Computed values

rhombohedral Al3In2P3As2(11-20) surface in R3m, t_film = 8.1 Å
functional: HSEsol
conduction band minimum below the vacuum level: 3.98 eV

bcc elemental iron
functional: r²SCAN
net magnetization: 2.62 Bohr magnetons per atom
measured: saturation moment per atom 2.2 μB (bulk)